Simulation summary

compound & symmetry & system & theory & remark & result \\
\hline
PdNiY$_2$Si & Imm2 & - & PET-OMat-S (machine-learned potential) & - & modulus of rigidity (Hill average) 34.17 GPa; E$_{VRH}$ 92.14 GPa; Hill-averaged Poisson ratio 0.348; aggregate compressional wave velocity V$_P$ 4.780 km s⁻¹; transverse elastic wave velocity in the polycrystal 2.305 km s⁻¹; Θ$_D$ (elastic) 288.3 K \\
D03 GaMn$_3$ & Fm$\bar{3}$m & - & MACE-MPA-0 (machine-learned potential) & not the ground state & modulus of rigidity (Hill average) 60.44 GPa; E$_{VRH}$ 157.2 GPa; total energy with respect to the P63/mmc structure 25.21 meV per atom; Hill-averaged Poisson ratio 0.301 \\
AuKTeSe$_2$ & C2/c & - & PET-OMat-S+D3(BJ) (machine-learned potential) & - & modulus of rigidity (Hill average) 8.51 GPa; E$_{VRH}$ 22.96 GPa; Hill-averaged Poisson ratio 0.348; aggregate compressional wave velocity V$_P$ 2.458 km s⁻¹; transverse elastic wave velocity in the polycrystal 1.185 km s⁻¹; Θ$_D$ (elastic) 129.7 K \\
Co5PtCu & I4mm & - & EAM (force field) & - & modulus of rigidity (Hill average) 55.64 GPa; E$_{VRH}$ 150.6 GPa; elastic tensor component C$_{11}$ 256.7 GPa; elastic tensor component C$_{12}$ 102.8 GPa; elastic tensor component C$_{13}$ 156.2 GPa; elastic tensor component C$_{33}$ 194.1 GPa \\
In$_2$AgAsSe$_2$ & I$\bar{4}$m2 & - & PET-OMat-S (machine-learned potential) & - & modulus of rigidity (Hill average) 17.33 GPa; E$_{VRH}$ 46.05 GPa; elastic tensor component C$_{11}$ 74.30 GPa; elastic tensor component C$_{12}$ 23.45 GPa; elastic tensor component C$_{13}$ 37.23 GPa; elastic tensor component C$_{33}$ 59.35 GPa \\
ordered Si$_{0.5}$Ge$_{0.5}$ & I$\bar{4}$ & in the SiSn lattice & DFT-PBEsol & - & modulus of rigidity (Hill average) 38.95 GPa; E$_{VRH}$ 75.54 GPa; elastic tensor component C$_{11}$ 72.67 GPa; elastic tensor component C$_{12}$ -1.87 GPa; elastic tensor component C$_{13}$ 0.57 GPa; elastic tensor component C$_{33}$ 69.76 GPa \\
VFeO$_4$ & C2/m & - & DFT-PBEsol & not the ground state; doubtful & modulus of rigidity (Hill average) 54.53 GPa; E$_{VRH}$ 142.9 GPa; Hill-averaged Poisson ratio 0.310; aggregate compressional wave velocity V$_P$ 6.832 km s⁻¹; transverse elastic wave velocity in the polycrystal 3.582 km s⁻¹; Θ$_D$ (elastic) 534.4 K \\
W3Ta2TiAl2 & Pm & - & EAM (force field) & - & modulus of rigidity (Hill average) 74.94 GPa; E$_{VRH}$ 200.3 GPa; Hill-averaged Poisson ratio 0.336; aggregate compressional wave velocity V$_P$ 5.025 km s⁻¹; transverse elastic wave velocity in the polycrystal 2.496 km s⁻¹; Θ$_D$ (elastic) 321.1 K \\
rock-salt LaN & Fm-3m & - & rVV10 & - & modulus of rigidity (Hill average) 68.29 GPa; E$_{VRH}$ 172.7 GPa; elastic tensor component C$_{11}$ 207.1 GPa; elastic tensor component C$_{12}$ 79.51 GPa; elastic tensor component C$_{44}$ 71.48 GPa; Hill-averaged Poisson ratio 0.264 \\
FeTa$_6$Sb$_2$ & P$\bar{6}$2m & - & MACE-MPA-0 (machine-learned potential) & - & modulus of rigidity (Hill average) 68.60 GPa; E$_{VRH}$ 185.8 GPa; elastic tensor component C$_{11}$ 294.6 GPa; elastic tensor component C$_{12}$ 184.3 GPa; elastic tensor component C$_{13}$ 169.2 GPa; elastic tensor component C$_{33}$ 275.4 GPa \\
Ti3CrN4 & R-3m & - & SevenNet-0 (machine-learned potential) & - & modulus of rigidity (Hill average) 81.51 GPa; E$_{VRH}$ 222.8 GPa; elastic tensor component C$_{11}$ 388.8 GPa; elastic tensor component C$_{12}$ 229.7 GPa; elastic tensor component C$_{13}$ 219.8 GPa; elastic tensor component C$_{33}$ 393.5 GPa \\
Ba5Bi2OSe & P4/mmm & on the lattice of Ba5Bi2OTe & SevenNet-0+D3(BJ) (machine-learned potential) & - & modulus of rigidity (Hill average) 13.29 GPa; E$_{VRH}$ 34.51 GPa; elastic tensor component C$_{11}$ 50.21 GPa; elastic tensor component C$_{12}$ 20.99 GPa; elastic tensor component C$_{13}$ 17.86 GPa; elastic tensor component C$_{33}$ 43.45 GPa \\
YKO$_2$ & P6$_3$/mmc & at 10 GPa & PET-OMat-S (machine-learned potential) & - & modulus of rigidity (Hill average) 62.58 GPa; E$_{VRH}$ 160.5 GPa; elastic tensor component C$_{11}$ 238.5 GPa; elastic tensor component C$_{12}$ 86.92 GPa; elastic tensor component C$_{13}$ 65.61 GPa; elastic tensor component C$_{33}$ 201.9 GPa \\
Ta7Mo & C2/m & - & PET-OMat-S (machine-learned potential) & - & modulus of rigidity (Hill average) 41.65 GPa; E$_{VRH}$ 116.5 GPa; Hill-averaged Poisson ratio 0.399; aggregate compressional wave velocity V$_P$ 3.968 km s⁻¹; transverse elastic wave velocity in the polycrystal 1.625 km s⁻¹; Θ$_D$ (elastic) 209.2 K \\
Ga4 S2 Se1 Te1 & P1 & - & SevenNet-0+D3(BJ) (machine-learned potential) & - & modulus of rigidity (Hill average) 10.86 GPa; E$_{VRH}$ 28.53 GPa; Hill-averaged Poisson ratio 0.313; aggregate compressional wave velocity V$_P$ 2.929 km s⁻¹; transverse elastic wave velocity in the polycrystal 1.527 km s⁻¹; Θ$_D$ (elastic) 175.2 K \\
SnHgAg$_2$SSe$_3$ & Cm & - & PET-OMAD-S (machine-learned potential) & - & modulus of rigidity (Hill average) 13.23 GPa; E$_{VRH}$ 36.59 GPa; Hill-averaged Poisson ratio 0.382; aggregate compressional wave velocity V$_P$ 3.316 km s⁻¹; transverse elastic wave velocity in the polycrystal 1.447 km s⁻¹; Θ$_D$ (elastic) 163.4 K \\